DFT results

Calculations on C22H24CoN4O8 (P-1) with r2SCAN+rVV10 shifted to the HSE06 gap yield a refractive index at 589 nm (at 9° from a) of 1.54, a refractive index at 589 nm (at 25° from c) of 1.76 and a refractive index at 589 nm (at 25° from b) of 1.85.
Calculations on Hf2MgP3 (P-3m1) with r2SCAN yield a plasma frequency of 4.08 eV, a rms Fermi velocity of 7.61 ×10⁵ m/s, a resistivity times mean free path of 22.8 ×10⁻¹⁶ Ω m², a lowest plasma frequency of 2.45 eV, a highest plasma frequency of 4.69 eV and a resistivity times mean free path along best axis of 17.3 ×10⁻¹⁶ Ω m².